First-principles data

Task: estimate the GGA-PBEsol result for the band of the antisymmetric deformation of CH3 bonded to N (mixed with the antisymmetric deformation of CH3 bonded to C; 6 modes per cell) at the reacting site after the step Si-H* + Hf(NEtMe)4 → Si-Hf(NEtMe)3* + HNEtMe on 2×1-reconstructed (100) face of silicon with one hydrogen atom chemisorbed on every dimer atom (1.2 nm² per periodic cell) (remark: the product may have lower forms).
Answer: intensity-weighted centroid of the harmonic frequencies 1406 cm^-1

Q: What does rev-vdW-DF2 give for the band of the Hf-Cl stretch of Cl bonded to Hf (the lower in wavenumber of 2 such; one mode per cell) at the reacting site after the step O-HfCl3* + N2H4 → O-HfCl2(NHNH2)* + HCl (earlier: HfCl4 binds at O-H and loses Cl as HCl) on α-cristobalite SiO2(101) with a single-silanol density of 4.9 nm⁻² (1.6 nm² per periodic cell) (remark: such values missed their lab check in r2SCAN+rVV10; the product may have lower forms; less sure, as it couples to atoms that were held)?
A: The harmonic frequency ω is 309 cm^-1.